Calculated properties

wurtzite Al0.75Sc0.25N doped with 16.7% Ga on the cation sites, (0001) film, εxx = εyy = +1%, single SQS cell (Al28Sc12Ga8N48)
functional: PBEsol
remark: not checked against measurements
unit-cell edge length a: 3.265 Å
lattice parameter c: 4.995 Å

[MoO2(C2HO4)2(H2O)2] = [MoO2(C2H2O4)(C2O4)(OH)]⁻ + H2O + H⁺ in water, ligand, in any protonation state: oxalate
functional: PBE0-D3(BJ)/SMD//B3LYP-D4 with no outer waters and a literature proton hydration energy
remark: the same calculation in ωB97M-V/SMD missed its lab check; the method's mean absolute error on like measurements is 4.1 log units
negative base-10 logarithm of the acid dissociation constant at 25 °C: -9.2